Calculated properties

We ran r²SCAN on an O atom (neighbours Ga at 1.88 Å (which has 4 O), Ga at 1.94 Å (5 O), Ga at 1.96 Å (4 O); 3.22 Å from the defect) at an O vacancy holding one H (charge +1; as H on metal; the missing O was bonded to 1 In and 2 Ga; nearest metals Ga at 1.8 Å, Ga at 2.2 Å, In at 3.3 Å, In at 3.4 Å and Ga at 3.5 Å) in a-InGaZnO (In:Ga:Zn = 1:2:1) (remark: such values missed their lab check; a learned potential made the glass) and found that its nuclear quadrupole coupling constant C_Q of ¹⁷O is 5.76 MHz and its electric-field-gradient (EFG) asymmetry η is 0.55.
When Cl at the Σ9 (221)[1-10] symmetric tilt grain boundary in bcc W (substituting for W, 1.11 solute atoms per nm²) is calculated with LAK + Landauer transport (remark: the same calculation in r2SCAN missed its lab check on pure metals' clean boundaries; may not be converged), the solute-induced increase in specific grain boundary resistance is 0.17 fΩ m², the resistance–area product (RA) is 2.34 fΩ m², the mean electron reflection probability is 62.9 % and the Landauer conductance divided by cross-sectional area is 0.2687 ×10¹⁵ S/m².
When the reaction Sc(acnac)2* + F* → Sc vacancy + ScF(acnac)2(g) (acnac = 4-iminopent-2-en-2-olate) at a top Sc atom (originally bonded to 5 F) on ScF3(100), fivefold site (1.62 nm² cell) is calculated with HSE06-D3(BJ)//r2SCAN+rVV10 (remark: not checked against measurements; a state may be metastable; includes a rearrangement of the surface; the vacancy's form may be peculiar to r2SCAN+rVV10), the energy to desorb the etch product is 4.71 eV.
When H3PO4-mediated Ta–O bond scission in the Ta2O5 model cluster TaO(OH)2-OTaO(OH)2 in water (4 further explicit waters, etchant at 1 mol/L, a path on which the metal first binds the new group) is calculated with ωB97M-V/C-PCM//B3LYP-D4 (remark: this method missed its lab check; includes the metal's uptake of water; the metal may hold too few waters; forms with a further bridge, which can be much lower, were left out), the reactant-complex free energy at 25 °C, referenced to the free reactants is -161.5 kJ mol⁻¹, the Gibbs free energy of the first transition state (Ta-O bond formation) relative to the separated reactants at 25 °C is -111.6 kJ mol⁻¹, the Gibbs free energy at 25 °C of intermediate Int1 (after the metal binds a new ligand other than water, before bond cleavage) referenced to the infinitely separated reactants is -171.0 kJ mol⁻¹, the free energy of the second transition state (formation of the Ta–O bond) relative to the isolated reactants at 25 °C is -118.2 kJ mol⁻¹, the ΔG of the second intermediate vs. separated reactants (bond intact, new ligand other than H2O on the metal, 25 °C) is -163.7 kJ mol⁻¹ and the free energy of the third activated complex (H transfer) relative to the sum of the individual reactant free energies at 25 °C is -109.3 kJ mol⁻¹.
We ran HSE on Be on Al's site next to Mg on Al's site in wurtzite AlN [P63mc] (charge 0, spin 1, about C1 symmetry, nucleus: Al with 4 N at 1.87 to 1.92 Å, 3.79 Å from the atom with the most spin) and found that its e²qQ/h of ²⁷Al is 5.49 MHz, its EFG asymmetry (Vxx − Vyy)/Vzz is 0.43, its net unpaired spin inside the atomic Voronoi polyhedron is 0.001 electrons, its s-orbital spin population in the atom's PAW sphere is -0.003 electrons, its spin-up minus spin-down p occupation in the atom's PAW sphere is -0.002 electrons and its d-projected spin magnetization within the atom's PAW sphere is 0.005 electrons.
When a Zn atom (bonded to 4 O; 2.97 Å from the defect) at interstitial H (charge +1; as a hydroxyl; nearest metals Zn at 2.5 Å, Zn at 2.6 Å, Zn at 2.6 Å, Zn at 2.7 Å and Zn at 2.9 Å) in amorphous In-Zn oxide (In:Zn = 1:2) is calculated with HSE06 on r2SCAN geometries (remark: such values missed their lab check; a learned potential made the glass), the ⁶⁷Zn NQCC (C_Q) is 16.8 MHz.
When Re incorporated on the Mo sublattice (ReMo) in Mo3Si (trimolybdenum silicide) [Pm-3n, cubic] (rich limits set by the pure elements or spontaneous vacancies, ignoring other compounds) is calculated with optB86b-vdW on r2SCAN geometries (remark: not checked against measurements), the solution energy of Re under Mo-rich conditions, relative to bulk Re is 0.47 eV and the solution energy of Re under Si-rich conditions, relative to bulk Re is 0.07 eV.
When the elementary step RuOF4* + H* ⟶ RuOF3* + HF* on H-precovered Ru(0001) at 11.8 H per nm² (1.02 nm² cell) is calculated with harmonic transition-state theory on rev-vdW-DF2 (remark: this method missed its lab check on clean surfaces' barriers; the barrier may be too low, as DFT didn't follow the whole path; DFT didn't follow the whole path; may be too fast, as any rise to the separated fragments isn't counted), the base-10 logarithm of the per-site forward rate constant in s⁻¹ at 200 °C and unit coverages is 5.2, the base-10 logarithm of the per-site forward rate constant in s⁻¹ at 300 °C and unit coverages is 6.7 and the base-10 logarithm of the per-site forward rate constant in s⁻¹ at 400 °C and unit coverages is 7.8.